Computed values

Crystal, System, Functional, Remark, "Change in ionisation energy from the bare film (from the bulk band edge, mean of both faces) [eV]"
a free-standing (100) film of 8 cation layers cut from tetragonal (P42/nmc) Hf0.5Zr0.5O2, "indexed on a 3.6 × 3.6 × 5.2 Å cell, Hf and Zr in alternate planes, with 5 H2O taken up on each face per 37 Å² cell", one-shot HSE06 on r²SCAN+rVV10 orbitals and geometries, not checked against measurements; the bare film is only metastable; it may have no barrier to the lower form; some molecules are loosely bound and turn easily; sensitive to the arrangement of H; only metastable, -1.22